Relaxed structures from a DFT study of these cases:
- an O vacancy with added H near the interface of amorphous SiO2 on amorphous InGaZnO4
- an O vacancy near the interface of amorphous SiO2 on amorphous InGaZnO4

They can include metastable forms and reference structures, such as a clean host or a free molecule. Learned potentials proposed many of the starting structures, and made any amorphous part.

A periodic cell (Ga20In20O149Si35Zn20, charge +2), relaxed in r2SCAN:
244
Lattice="11 0 0 0 11 0 0 0 26.3236" pbc="T T T"
O 4.443 7.368 0.047
O 7.566 10.032 0.123
O 7.169 4.497 0.272
O 6.598 1.913 0.431
O 4.786 4.12 0.411
O 1.657 7.606 0.627
Ga 6.192 0.204 0.74
Zn 0.651 5.874 0.656
O 2.821 2.382 0.76
O 2.149 10.436 0.796
O 6.999 7.47 1.034
Zn 9.433 1.736 1.119
O 9.759 6.076 1.136
O 10.035 9.279 1.13
In 5.679 5.916 1.158
Ga 1.028 8.938 1.904
Zn 3.452 3.934 1.985
O 1.61 4.88 1.98
In 8.878 7.666 2.009
In 1.936 1.112 2.129
O 0.003 2.176 2.262
O 5.88 10.773 2.473
O 8.771 0.805 2.69
O 4.444 5.635 2.79
Zn 4.489 9.53 2.922
Ga 0.61 3.76 3.011
O 2.662 8.701 3.006
O 5.042 3.058 3.064
O 0.732 10.529 3.109
O 10.894 7.847 3.154
O 3.44 0.257 3.51
Zn 7.594 10.513 3.464
O 2.125 2.787 3.647
O 8.035 8.639 3.632
Zn 3.565 7.068 3.737
O 7.079 5.625 3.781
Ga 5.593 4.551 3.96
In 10.319 0.903 4.109
In 5.245 1.321 4.076
O 10.53 4.722 4.148
Zn 0.605 6.328 4.139
Ga 2.139 10.157 4.303
O 5.071 8.279 4.399
Zn 6.83 7.388 4.808
In 9.734 8.518 4.886
O 6.743 0.307 5.043
O 2.321 6.291 4.997
In 8.588 4.758 5.092
Ga 2.439 2.186 5.348
O 1.417 0.64 5.502
O 9.727 2.369 5.518
O 6.98 3.377 5.459
O 4.67 4.764 5.563
O 9.723 10.439 5.572
O 8.621 6.858 5.673
O 2.523 9.19 5.802
O 4.145 1.798 5.886
O 0.106 7.368 6.031
Zn 4.731 9.006 6.156
In 7.902 1.499 6.29
Ga 3.026 5.089 6.309
O 1.824 3.588 6.478
Ga 1.806 7.683 6.601
Zn 10.793 3.427 6.779
Ga 5.605 3.721 6.826
O 6.218 7.967 6.991
O 9.427 4.831 7.18
Ga 9.84 6.738 7.318
In 1.894 10.658 7.391
O 2.866 6.482 7.49
O 6.096 1.978 7.555
O 4.248 10.178 7.576
Zn 9.761 10.305 7.56
Ga 4.528 1.001 7.68
O 6.585 4.997 7.817
O 9.16 8.412 7.922
Ga 7.395 9 7.949
O 7.77 10.847 7.856
O 4.019 4.008 8.002
O 8.679 2.321 8.24
O 2.768 1.341 8.288
O 1.545 8.781 8.275
O 0.133 0.237 8.469
Ga 2.424 3.136 8.514
Zn 5.711 6.639 8.464
Ga 7.978 4.036 8.58
O 0.217 6.373 8.67
O 0.527 3.367 8.795
Ga 6.962 1.233 9.194
Zn 10.266 1.773 9.308
In 2.241 7.039 9.448
O 4.357 7.608 9.498
O 5.104 0.662 9.629
Ga 10.746 4.901 9.593
O 6.843 8.89 9.714
In 4.769 9.583 9.801
O 6.77 3.107 9.865
Zn 5.002 4.011 9.887
O 8.918 4.939 9.897
Zn 0.87 9.629 10.016
O 3.2 3.078 10.311
O 6.139 5.845 10.546
O 7.734 0.575 10.747
O 3.269 5.667 10.674
O 2.847 10.123 10.748
O 10.316 10.3 10.905
In 3.18 1.133 10.969
In 8.368 9.529 10.995
O 1.331 8.018 11.144
O 9.795 2.334 11.236
Ga 7.87 5.751 11.249
O 0.444 4.981 11.302
Ga 4.682 6.662 11.373
Zn 2.294 4.266 11.554
In 7.69 2.462 11.74
O 8.884 7.226 11.699
O 1.286 1.583 11.946
Ga 10.632 0.794 11.988
O 4.743 8.447 12.045
O 5.664 2.444 12.314
In 0.167 6.859 12.432
Zn 10.414 3.82 12.509
O 7.724 4.457 12.563
In 2.687 8.921 12.735
O 7.574 9.411 12.915
O 3.562 1.067 13.072
O 4.561 5.635 13.107
O 2.196 6.84 13.41
Si 5.078 1.474 13.522
O 2.404 4.147 13.488
Ga 5.739 9.115 13.538
O 9.878 10.966 13.484
O 5.887 0.065 13.614
Zn 8.484 7.798 13.604
O 10.287 5.434 13.71
O 10.377 8.314 13.742
O 1.325 10.119 13.745
Zn 7.848 0.102 13.9
In 6.006 4.132 13.872
Si 3.107 5.585 13.923
O 8.175 2.015 13.958
In 1.888 2.055 13.99
O 10.772 2.597 13.978
Si 10.818 9.803 14.192
O 6.6 7.665 14.43
O 4.064 9.136 14.509
O 5.107 2.467 14.768
Si 9.433 2.476 14.906
Si 9.75 5.377 15.236
O 8.628 6.565 15.422
O 9.071 3.938 15.504
O 6.348 5.199 15.531
O 3.376 5.638 15.515
Si 6.971 6.638 15.646
O 10.376 9.942 15.759
O 1.943 1.93 15.983
Si 4.042 9.631 16.067
O 9.74 1.49 16.15
O 5.361 10.553 16.244
O 10.955 5.589 16.279
O 2.718 10.45 16.45
O 7.871 10.761 16.364
Si 9.485 10.968 16.626
O 4.395 3.705 17.009
Si 3.571 5.07 17.02
Si 2.404 0.908 17.114
O 6.631 7.3 17.079
O 4.228 8.432 17.12
Si 6.494 0.151 17.197
O 6.28 1.742 17.382
O 2.089 4.799 17.649
Si 0.582 5.377 17.739
O 3.731 1.373 17.943
Si 4.91 2.476 17.885
Si 5.241 7.452 17.904
O 4.4 6.079 17.989
O 1.259 0.717 18.25
O 9.809 10.73 18.177
O 0.638 6.843 18.435
O 10.631 4.412 18.653
O 6.503 10.486 18.678
Si 10.91 0.508 19.077
O 5.731 8.066 19.346
O 5.246 3.044 19.373
O 10.203 1.911 19.453
O 2.665 8.124 19.644
Si 1.354 7.187 19.826
Si 10.441 3.42 19.907
Si 5.897 9.605 19.881
O 4.392 10.006 20.356
O 0.176 10.678 20.431
O 1.836 5.806 20.51
Si 4.789 3.768 20.712
O 4.994 5.375 20.726
O 0.338 8.03 20.776
O 0.713 3.464 20.887
O 9.193 3.834 20.905
Si 3.384 8.868 20.899
O 3.229 3.534 21.031
O 6.784 9.854 21.231
Si 1.915 4.419 21.316
Si 0.64 9.497 21.412
O 4.136 7.733 21.794
O 2.219 9.589 21.765
O 5.672 3.14 21.922
Si 4.975 6.373 21.998
O 6.526 6.7 22.266
Si 9.045 3.765 22.494
O 8.822 7.864 22.694
O 10.815 9.633 22.795
Si 6.764 10.3 22.794
O 1.846 4.824 22.885
O 8 2.546 22.985
O 6.129 0.781 23.095
Si 6.334 2.381 23.136
O 8.564 5.19 23.1
Si 7.825 6.675 23.171
O 8.391 10.534 23.194
O 10.344 3.252 23.326
O 4.375 5.559 23.288
Si 9.395 9.211 23.38
O 6.165 9.195 23.759
Si 3.008 5.032 23.991
Zn 8.908 1.386 24.396
O 6.004 3.071 24.546
O 3.188 3.563 24.673
O 7.525 6.78 24.76
Si 10.735 3.467 24.914
O 3.002 0.82 25.008
O 2.531 6.206 25.014
O 9.475 8.96 24.969
O 2.887 9.003 25.07
O 0.928 2.457 25.25
O 10.887 5.03 25.275
Si 2.532 2.32 25.489
In 6.219 8.441 25.649
O 9.366 2.992 25.704
In 8.797 5.407 25.806
Si 3.19 10.418 25.845
O 9.666 0.457 25.879
Si 2.891 7.56 25.855
Si 6.092 3.336 26.169
Si 9.217 9.949 26.236
O 4.79 10.288 26.257

A periodic cell (Ga20In20O149Si35Zn20, charge +2), relaxed in HSE06:
244
Lattice="11 0 0 0 11 0 0 0 26.3236" pbc="T T T"
O 4.427 7.366 0.006
O 7.552 10.017 0.112
O 7.138 4.493 0.247
O 6.566 1.905 0.448
O 4.768 4.099 0.416
O 1.654 7.605 0.618
Ga 6.178 0.19 0.732
Zn 0.624 5.879 0.669
O 2.756 2.398 0.76
O 2.154 10.436 0.798
O 6.963 7.449 1.01
Zn 9.44 1.709 1.122
In 5.636 5.907 1.118
O 9.723 6.078 1.123
O 10.011 9.267 1.109
Ga 1.038 8.92 1.916
Zn 3.424 3.928 2
O 1.562 4.893 2.023
In 8.849 7.677 1.963
In 1.922 1.098 2.128
O 10.995 2.156 2.273
O 5.869 10.763 2.464
O 8.785 0.776 2.691
O 4.44 5.639 2.773
Zn 4.481 9.522 2.932
Ga 0.585 3.732 3.03
O 2.659 8.687 3.014
O 5.032 3.061 3.079
O 10.895 7.817 3.13
O 0.734 10.511 3.1
O 3.429 0.243 3.498
Zn 7.582 10.513 3.465
O 2.11 2.767 3.642
O 8.039 8.629 3.598
O 7.061 5.618 3.794
Zn 3.56 7.056 3.762
Ga 5.572 4.561 3.954
In 10.306 0.867 4.117
In 5.219 1.314 4.059
Zn 0.615 6.292 4.119
O 10.509 4.694 4.176
Ga 2.133 10.149 4.306
O 5.062 8.275 4.412
Zn 6.827 7.397 4.769
In 9.743 8.476 4.84
O 6.748 0.362 5.017
O 2.314 6.277 5.015
In 8.567 4.804 5.106
Ga 2.421 2.17 5.346
O 1.408 0.619 5.487
O 7.003 3.416 5.503
O 9.751 10.373 5.53
O 9.73 2.296 5.551
O 4.655 4.753 5.56
O 8.606 6.882 5.668
O 2.502 9.18 5.811
O 4.125 1.766 5.854
O 0.095 7.361 6.035
Zn 4.716 8.971 6.185
In 7.871 1.54 6.295
Ga 3.017 5.072 6.333
O 1.799 3.578 6.456
Ga 1.786 7.676 6.617
Zn 10.765 3.444 6.753
Ga 5.601 3.753 6.834
O 6.215 7.985 7.036
O 9.409 4.858 7.181
Ga 9.839 6.755 7.331
In 1.848 10.646 7.384
O 6.054 2.002 7.549
O 2.851 6.481 7.498
Zn 9.742 10.303 7.506
Ga 4.499 1.004 7.648
O 4.246 10.178 7.58
O 7.764 10.875 7.819
O 6.548 5.014 7.852
O 9.146 8.412 7.942
Ga 7.396 9.039 7.948
O 3.958 3.989 7.969
O 2.736 1.324 8.216
O 8.612 2.348 8.27
O 1.549 8.779 8.29
O 0.095 0.234 8.444
Ga 2.373 3.095 8.491
Zn 5.774 6.7 8.544
Ga 7.938 4.063 8.611
O 0.226 6.37 8.678
O 0.493 3.359 8.774
Ga 6.916 1.291 9.187
Zn 10.22 1.762 9.295
In 2.276 7.015 9.457
O 4.341 7.644 9.538
O 5.074 0.686 9.617
Ga 10.749 4.895 9.588
O 6.831 8.968 9.711
In 4.738 9.621 9.759
O 6.7 3.159 9.881
Zn 4.903 4.03 9.851
O 8.928 4.921 9.916
Zn 0.866 9.588 10.038
O 3.127 3.024 10.283
O 6.235 6.003 10.547
O 3.411 5.588 10.612
O 7.736 0.639 10.712
O 2.855 10.128 10.776
O 10.315 10.306 10.909
In 3.177 1.124 11.025
In 8.347 9.611 10.972
O 1.369 7.973 11.146
O 9.811 2.325 11.256
O 0.481 4.98 11.287
Ga 7.918 5.776 11.271
Ga 4.732 6.681 11.388
Zn 2.33 4.28 11.539
In 7.699 2.502 11.726
O 8.962 7.215 11.725
Ga 10.645 0.787 12.009
O 1.299 1.558 12.007
O 4.739 8.439 12.094
O 5.698 2.434 12.336
In 0.159 6.855 12.431
Zn 10.486 3.796 12.512
O 7.705 4.47 12.558
In 2.707 8.89 12.76
O 7.579 9.43 12.879
O 3.593 1.102 13.104
O 4.582 5.631 13.108
O 2.217 6.817 13.398
Si 5.116 1.484 13.547
O 2.438 4.139 13.474
O 9.91 10.946 13.501
Zn 8.509 7.834 13.592
Ga 5.752 9.124 13.556
O 5.907 0.068 13.651
O 10.312 5.412 13.708
O 10.405 8.3 13.769
O 1.353 10.075 13.764
Zn 7.872 0.108 13.901
O 8.221 2.013 13.941
In 6.028 4.143 13.881
Si 3.131 5.575 13.922
In 1.916 2.07 14.021
O 10.807 2.596 14.005
Si 10.846 9.786 14.214
O 6.662 7.714 14.46
O 4.088 9.143 14.537
O 5.163 2.484 14.783
Si 9.458 2.47 14.91
Si 9.772 5.364 15.232
O 8.661 6.553 15.425
O 9.089 3.929 15.506
O 6.362 5.236 15.514
O 3.391 5.617 15.512
Si 7.014 6.655 15.653
O 10.39 9.936 15.774
O 1.98 1.91 15.999
Si 4.07 9.631 16.092
O 9.752 1.481 16.151
O 10.98 5.573 16.269
O 5.38 10.56 16.274
O 7.89 10.762 16.397
O 2.746 10.439 16.491
Si 9.503 10.964 16.639
O 4.403 3.701 17.028
Si 3.59 5.072 17.023
Si 2.433 0.9 17.14
O 6.673 7.295 17.094
O 4.268 8.425 17.129
Si 6.514 0.155 17.224
O 6.298 1.744 17.408
O 2.107 4.827 17.655
Si 0.594 5.387 17.734
Si 4.928 2.477 17.903
Si 5.28 7.445 17.907
O 3.754 1.373 17.966
O 4.434 6.076 17.98
O 9.844 10.729 18.185
O 1.287 0.721 18.271
O 0.631 6.856 18.42
O 10.644 4.425 18.648
O 6.516 10.488 18.7
Si 10.932 0.52 19.083
O 5.756 8.06 19.35
O 10.216 1.924 19.428
O 5.265 3.048 19.387
O 2.659 8.121 19.642
Si 1.336 7.204 19.813
Si 10.438 3.429 19.892
Si 5.906 9.595 19.887
O 4.399 9.986 20.357
O 1.794 5.825 20.511
O 0.189 10.714 20.451
Si 4.777 3.766 20.714
O 5.009 5.366 20.743
O 0.323 8.062 20.746
O 0.693 3.477 20.889
O 9.177 3.823 20.879
Si 3.383 8.856 20.895
O 3.207 3.557 20.982
O 6.788 9.848 21.234
Si 1.898 4.434 21.3
Si 0.644 9.511 21.405
O 4.128 7.72 21.788
O 2.221 9.581 21.759
O 5.608 3.114 21.942
Si 4.973 6.369 22.006
O 6.516 6.708 22.285
Si 9.024 3.765 22.466
O 8.821 7.869 22.679
O 10.818 9.631 22.788
Si 6.772 10.297 22.791
O 1.845 4.823 22.869
O 7.972 2.561 22.964
O 6.134 0.771 23.091
Si 6.314 2.37 23.135
O 8.562 5.196 23.056
Si 7.833 6.676 23.159
O 8.399 10.537 23.179
O 10.314 3.245 23.309
O 4.364 5.56 23.291
Si 9.396 9.211 23.365
O 6.181 9.196 23.761
Si 2.993 5.039 23.983
Zn 8.925 1.388 24.363
O 5.986 3.04 24.552
O 3.16 3.579 24.684
O 7.553 6.77 24.749
Si 10.713 3.468 24.894
O 2.988 0.833 25.018
O 2.507 6.222 24.988
O 9.47 8.965 24.951
O 2.864 9.016 25.063
O 0.907 2.456 25.211
O 10.861 5.023 25.273
Si 2.503 2.329 25.486
In 6.213 8.43 25.632
O 9.353 2.986 25.684
In 8.779 5.384 25.805
Si 2.872 7.569 25.832
Si 3.18 10.425 25.842
O 9.642 0.452 25.87
Si 6.071 3.319 26.169
Si 9.201 9.945 26.219
O 4.778 10.288 26.242

A periodic cell (Ga20HIn20O149Si35Zn20, charge +3), relaxed in HSE06:
245
Lattice="11 0 0 0 11 0 0 0 26.3236" pbc="T T T"
O 4.431 7.363 0.005
O 7.52 10.039 0.08
O 7.161 4.481 0.272
O 4.777 4.118 0.401
O 6.538 1.915 0.516
Zn 0.634 5.857 0.62
O 1.658 7.588 0.621
Ga 6.141 0.189 0.713
O 2.767 2.367 0.741
O 2.113 10.413 0.791
Zn 9.604 1.789 0.948
O 6.973 7.456 0.996
In 5.65 5.914 1.121
O 9.738 6.075 1.082
O 9.945 9.324 1.137
Zn 3.43 3.934 1.946
O 1.567 4.827 1.948
In 8.863 7.658 1.94
Ga 1.057 8.904 1.91
In 1.933 1.085 2.119
O 10.963 2.122 2.285
O 5.882 10.746 2.459
O 8.689 0.911 2.702
O 4.434 5.646 2.764
Zn 4.488 9.502 2.92
H 8.133 1.639 3.003
Ga 0.582 3.732 3.007
O 2.658 8.681 3.02
O 5.021 3.067 3.067
O 10.899 7.814 3.114
O 0.721 10.509 3.103
O 3.424 0.22 3.475
Zn 7.523 10.41 3.523
O 2.067 2.729 3.643
O 8.046 8.599 3.584
O 7.047 5.619 3.799
Zn 3.561 7.048 3.778
Ga 5.55 4.57 3.951
In 5.169 1.32 4.053
O 10.487 4.708 4.116
Zn 0.606 6.294 4.146
In 10.436 0.876 4.224
Ga 2.139 10.128 4.3
O 5.06 8.283 4.425
Zn 6.815 7.379 4.809
In 9.747 8.462 4.831
O 6.797 0.47 4.939
O 2.309 6.264 5.013
In 8.566 4.813 5.112
Ga 2.399 2.182 5.363
O 1.375 0.622 5.465
O 9.722 2.326 5.529
O 7.005 3.427 5.509
O 9.684 10.376 5.479
O 4.639 4.74 5.558
O 8.605 6.887 5.661
O 4.095 1.725 5.842
O 2.476 9.192 5.827
O 0.093 7.363 6.034
Zn 4.689 8.943 6.215
In 7.864 1.571 6.325
O 1.775 3.586 6.449
Ga 3.007 5.074 6.35
Ga 1.766 7.693 6.657
Zn 10.748 3.439 6.8
Ga 5.596 3.768 6.844
O 6.215 7.975 7.029
O 9.408 4.871 7.171
Ga 9.837 6.758 7.34
In 1.82 10.651 7.404
O 6.026 2.01 7.547
O 2.855 6.501 7.499
Zn 9.707 10.311 7.488
O 4.24 10.167 7.595
Ga 4.484 0.991 7.657
O 7.735 10.884 7.789
O 6.541 5.024 7.857
O 9.137 8.424 7.916
Ga 7.382 9.045 7.949
O 3.932 3.999 7.961
O 2.722 1.331 8.19
O 0.048 0.305 8.343
O 8.603 2.371 8.261
O 1.532 8.79 8.315
Ga 2.361 3.093 8.509
Ga 7.92 4.074 8.636
Zn 5.783 6.707 8.572
O 0.231 6.372 8.675
O 0.485 3.364 8.782
Ga 6.882 1.306 9.202
Zn 10.19 1.755 9.319
In 2.295 7.001 9.474
O 4.343 7.647 9.545
O 5.061 0.688 9.621
Ga 10.753 4.903 9.601
O 6.84 8.986 9.714
In 4.741 9.619 9.794
O 6.684 3.167 9.888
Zn 4.885 4.037 9.868
O 8.932 4.934 9.918
Zn 0.901 9.562 10.1
O 3.124 3.012 10.284
O 3.447 5.568 10.615
O 6.259 6.033 10.556
O 7.748 0.652 10.692
O 2.855 10.133 10.793
O 10.336 10.351 10.865
In 8.365 9.629 10.981
In 3.183 1.126 11.068
O 1.397 7.95 11.162
O 9.813 2.332 11.263
O 0.498 4.983 11.29
Ga 7.935 5.789 11.288
Ga 4.752 6.677 11.412
Zn 2.343 4.273 11.552
In 7.701 2.499 11.745
O 8.986 7.225 11.728
Ga 10.662 0.802 12.022
O 1.31 1.582 12.024
O 4.752 8.446 12.096
O 5.696 2.422 12.335
Zn 10.503 3.794 12.52
In 0.177 6.848 12.453
O 7.705 4.472 12.559
In 2.728 8.881 12.8
O 7.596 9.439 12.882
O 3.599 1.1 13.137
O 4.596 5.634 13.116
O 2.232 6.814 13.415
O 2.454 4.138 13.484
O 9.916 10.936 13.487
Si 5.128 1.483 13.561
Zn 8.526 7.842 13.599
Ga 5.77 9.128 13.565
O 5.92 0.066 13.658
O 10.314 5.407 13.708
O 10.424 8.301 13.775
O 1.362 10.084 13.758
Zn 7.882 0.104 13.943
O 8.231 2.014 13.946
In 6.046 4.147 13.901
Si 3.148 5.572 13.937
O 10.814 2.592 14.011
In 1.924 2.077 14.052
Si 10.858 9.789 14.217
O 6.679 7.716 14.457
O 4.103 9.135 14.546
O 5.19 2.487 14.793
Si 9.465 2.475 14.92
Si 9.784 5.368 15.238
O 8.676 6.561 15.428
O 9.097 3.935 15.512
O 6.375 5.246 15.528
O 3.413 5.61 15.523
Si 7.03 6.665 15.661
O 10.402 9.944 15.774
O 1.98 1.912 16.027
Si 4.079 9.629 16.103
O 9.759 1.485 16.159
O 0.003 5.58 16.259
O 5.39 10.558 16.273
O 7.899 10.765 16.383
O 2.753 10.438 16.488
Si 9.513 10.967 16.644
O 4.413 3.693 17.045
Si 3.607 5.068 17.037
O 6.687 7.312 17.096
O 4.276 8.426 17.141
Si 6.524 0.151 17.224
Si 2.44 0.892 17.157
O 6.308 1.738 17.417
O 2.121 4.833 17.663
Si 0.608 5.393 17.729
Si 4.937 2.466 17.918
Si 5.293 7.445 17.913
O 3.765 1.361 17.978
O 4.456 6.072 17.986
O 9.846 10.726 18.189
O 1.297 0.699 18.29
O 0.636 6.857 18.424
O 10.648 4.425 18.625
O 6.533 10.475 18.695
Si 10.933 0.517 19.091
O 10.22 1.925 19.421
O 5.272 3.028 19.407
O 5.767 8.053 19.359
O 2.661 8.129 19.641
Si 1.34 7.21 19.816
Si 10.434 3.435 19.87
Si 5.917 9.591 19.884
O 4.412 9.986 20.36
O 1.8 5.837 20.527
O 0.17 10.722 20.471
Si 4.763 3.756 20.72
O 4.992 5.357 20.743
O 0.326 8.069 20.749
O 9.163 3.834 20.846
O 0.675 3.495 20.884
Si 3.387 8.863 20.893
O 3.191 3.548 20.974
O 6.803 9.849 21.23
Si 1.89 4.435 21.296
Si 0.648 9.516 21.41
O 4.123 7.722 21.791
O 2.227 9.594 21.756
O 5.575 3.117 21.971
Si 4.964 6.368 21.997
O 6.512 6.704 22.265
Si 9.013 3.764 22.429
O 8.822 7.86 22.676
O 10.829 9.62 22.804
Si 6.775 10.293 22.783
O 7.965 2.558 22.928
O 1.844 4.803 22.875
O 8.56 5.187 23.049
O 6.142 0.765 23.098
Si 6.312 2.365 23.137
Si 7.825 6.667 23.139
O 8.409 10.53 23.178
O 10.305 3.221 23.266
O 4.364 5.565 23.294
Si 9.404 9.195 23.363
O 6.183 9.193 23.752
Si 3 5.021 23.978
Zn 8.955 1.347 24.256
O 6.022 3.015 24.574
O 3.176 3.554 24.672
O 7.534 6.759 24.73
Si 10.718 3.48 24.835
O 2.947 0.805 25
O 2.51 6.187 25.009
O 9.456 8.951 24.955
O 2.848 8.992 25.057
O 0.902 2.47 25.206
O 10.848 5.033 25.216
Si 2.501 2.312 25.465
O 9.364 2.987 25.639
In 6.209 8.415 25.61
O 9.628 0.449 25.831
In 8.773 5.389 25.77
Si 2.874 7.547 25.829
Si 3.146 10.404 25.831
Si 6.083 3.319 26.183
Si 9.165 9.949 26.2
O 4.738 10.284 26.253

A periodic cell (Ga20In20O150Si35Zn20), relaxed in r2SCAN:
245
Lattice="11 0 0 0 11 0 0 0 26.3236" pbc="T T T"
O 6.88 4.545 0.017
Si 9.322 10.081 0.139
O 4.763 10.296 0.081
O 7.63 9.968 0.207
O 6.728 1.891 0.44
O 9.767 0.553 0.474
O 1.552 7.478 0.547
O 4.648 3.749 0.601
Zn 0.453 5.784 0.622
Zn 8.845 2.151 0.65
Ga 6.287 0.155 0.763
O 2.168 2.511 0.761
O 2.114 10.437 0.842
In 5.409 5.797 0.959
O 9.547 6.027 1.023
O 6.646 7.47 1.184
O 10.004 9.036 1.207
In 8.636 7.572 1.938
Ga 0.924 8.717 1.937
Zn 3.002 3.883 2.014
In 1.902 1.007 2.23
O 9.043 3.24 2.224
O 1.064 4.735 2.23
O 6.062 10.779 2.524
O 4.31 5.405 2.71
Zn 4.628 9.373 2.741
Ga 10.69 3.616 2.901
O 2.719 8.455 2.863
O 10.962 7.475 3.119
O 6.005 2.843 3.197
O 0.74 10.245 3.168
O 0.447 2.015 3.352
O 3.518 10.929 3.359
O 3.141 2.538 3.475
Zn 7.863 2.49 3.519
O 8.166 8.546 3.712
Ga 5.562 4.511 3.82
Zn 3.67 6.991 3.779
O 7.024 5.629 3.948
Zn 0.804 5.909 3.944
Zn 7.411 10.288 3.902
In 5.042 1.204 4.042
Ga 2.252 9.843 4.184
O 8.56 0.827 4.269
O 5.143 8.215 4.294
O 10.367 4.529 4.54
In 10.647 0.611 4.69
In 9.966 8.18 4.825
Zn 6.838 7.402 4.913
O 2.426 6.134 4.967
Ga 2.565 2.212 5.206
O 6.167 10.883 5.314
O 1.757 0.561 5.424
In 8.405 4.939 5.418
O 4.774 4.583 5.483
O 7.296 3.149 5.607
O 2.657 9.008 5.737
O 10.577 9.843 5.801
O 4.266 1.89 5.948
O 8.601 6.958 5.891
Zn 5.037 9.309 6.004
O 0.201 6.999 6.132
O 10.117 1.862 6.342
O 1.875 3.561 6.308
Ga 3.166 4.982 6.319
In 7.932 1.236 6.394
Zn 10.878 3.656 6.369
Ga 1.902 7.526 6.547
Ga 5.643 3.505 6.768
O 6.22 7.935 6.974
O 9.457 4.77 7.324
In 2.003 10.487 7.283
O 3.027 6.391 7.476
Ga 10.009 6.623 7.536
O 8.171 10.501 7.513
O 6.144 1.826 7.643
O 4.251 10.14 7.603
Ga 4.516 0.961 7.695
O 6.604 4.908 7.686
Zn 10.043 9.826 7.677
O 4.013 3.905 7.933
Ga 7.522 8.823 7.92
O 2.753 1.264 8.231
O 1.576 8.616 8.205
O 9.222 8.119 8.319
Zn 10.37 1.659 8.373
Zn 5.666 6.599 8.395
O 8.5 2.217 8.484
Ga 2.403 3.035 8.478
O 0.327 10.995 8.493
Ga 7.969 4.024 8.632
O 0.565 3.25 8.774
O 0.366 6.153 8.807
Ga 6.834 1.457 9.438
In 2.287 6.96 9.431
O 4.356 7.621 9.52
O 6.844 9.072 9.633
O 5.042 0.705 9.714
Ga 10.778 4.672 9.689
In 4.764 9.603 9.77
Zn 4.848 4.103 9.872
O 6.631 3.29 9.953
O 8.944 4.902 9.957
Zn 0.931 9.644 10.008
O 3.136 3.035 10.275
O 6.27 6.081 10.455
O 3.474 5.556 10.61
O 2.846 10.113 10.763
O 7.679 0.686 10.884
In 8.367 9.612 10.929
O 10.314 10.321 10.874
In 3.147 1.121 10.991
O 1.385 8.001 11.117
Ga 7.921 5.839 11.245
Ga 4.772 6.725 11.348
O 9.768 2.519 11.437
O 0.534 4.969 11.353
Zn 2.363 4.263 11.559
O 8.958 7.295 11.687
Ga 10.572 0.894 11.836
In 7.736 2.657 11.836
O 1.271 1.595 11.978
O 4.758 8.494 12.066
O 5.707 2.503 12.375
In 0.138 6.903 12.374
Zn 10.568 3.834 12.639
O 7.609 4.64 12.615
In 2.693 8.931 12.751
O 7.573 9.466 12.853
O 3.6 1.102 13.075
O 4.565 5.714 13.105
O 9.921 0.058 13.42
O 2.184 6.862 13.418
O 2.449 4.163 13.489
Si 5.103 1.529 13.56
Zn 8.507 7.887 13.578
Ga 5.752 9.191 13.551
O 5.926 0.126 13.678
Zn 7.905 0.205 13.721
O 10.233 5.498 13.671
O 10.402 8.392 13.712
O 1.365 10.167 13.778
In 5.954 4.213 13.922
Si 3.111 5.618 13.923
In 1.894 2.019 14.005
O 8.209 2.097 14.026
O 10.85 2.681 14.166
Si 10.828 9.89 14.158
O 6.633 7.745 14.423
O 4.072 9.21 14.533
O 5.091 2.525 14.807
Si 9.455 2.544 14.994
Si 9.75 5.449 15.213
O 8.646 6.646 15.432
O 3.415 5.64 15.513
O 9.076 4.023 15.553
O 6.351 5.29 15.565
Si 6.992 6.724 15.647
O 10.357 10.03 15.72
O 2.104 2.017 15.985
Si 4.045 9.687 16.1
O 9.706 1.546 16.238
O 0.026 5.678 16.163
O 5.372 10.588 16.299
O 2.733 10.514 16.523
O 7.887 10.754 16.498
Si 9.492 0.004 16.673
Si 3.585 5.11 17.04
O 4.393 3.735 17.093
O 6.641 7.402 17.069
O 4.207 8.454 17.12
Si 2.463 1.002 17.155
Si 6.502 0.178 17.267
O 6.31 1.778 17.417
O 2.086 4.937 17.656
Si 0.572 5.501 17.66
Si 5.249 7.496 17.899
O 3.782 1.41 18.027
Si 4.959 2.518 17.961
O 4.443 6.107 17.996
O 1.259 0.938 18.233
O 9.921 10.756 18.201
O 0.56 6.99 18.309
O 10.585 4.54 18.521
O 6.45 10.529 18.753
Si 10.916 0.705 19.067
O 10.068 2.063 19.318
O 5.722 8.072 19.349
O 5.353 3.077 19.441
O 2.595 8.099 19.631
Si 1.148 7.374 19.749
Si 10.338 3.571 19.793
Si 5.856 9.598 19.925
O 4.331 9.959 20.361
O 0.278 0.025 20.479
O 3.121 4 20.456
O 0.157 8.39 20.526
O 1.341 6.022 20.602
O 0.654 3.508 20.719
Si 4.703 3.839 20.691
O 9.114 4.111 20.734
O 5.264 5.351 20.89
Si 3.325 8.817 20.895
Si 1.778 4.567 21.122
O 6.718 9.761 21.276
Si 0.602 9.719 21.355
O 2.172 9.57 21.742
O 4.05 7.651 21.776
O 4.961 3.002 22.05
Si 5.018 6.397 22.099
Si 8.823 3.955 22.318
O 6.485 6.949 22.449
O 7.539 3.02 22.569
O 1.932 4.704 22.718
O 10.818 9.819 22.743
Si 6.742 10.35 22.805
O 6.064 0.818 22.895
O 8.903 8.028 22.887
Si 6.103 2.417 23.025
O 10.158 3.41 23.046
O 8.539 5.396 23.071
O 8.322 10.593 23.128
Si 7.852 6.873 23.262
O 4.383 5.556 23.362
Si 9.431 9.47 23.444
Si 2.93 5.054 23.925
O 6.079 9.349 23.865
O 5.771 2.87 24.55
Si 10.575 3.426 24.617
O 2.367 6.344 24.748
O 2.977 3.695 24.822
O 0.747 2.342 24.856
O 7.572 6.919 24.87
O 9.704 9.427 25.028
O 2.837 9.081 25.109
O 3.002 0.922 25.159
O 10.911 4.92 25.208
O 9.142 3.157 25.371
Si 2.257 2.367 25.465
In 8.708 5.258 25.663
Si 2.754 7.569 25.739
In 6.183 8.453 25.674
Si 3.16 10.472 25.927
Si 5.949 3.205 26.122
O 4.307 7.274 26.221
